intermetallic Zr$_{6}$NbBi$_{2}$ in P$\bar{6}$2m, hexagonal by DFT (r2SCAN) (remark: metallic, and in good metals electrons carry most of the heat) → bulk-to-shear modulus ratio 3.60, longitudinal speed of sound 4.06 km/s, transverse sound velocity 1.83 km/s, Debye sound velocity v$_{D}$ 2.06 km/s, θ$_{Debye}$ 215 K, minimal lattice thermal conductivity (k$_{min}$) 0.53 W/mK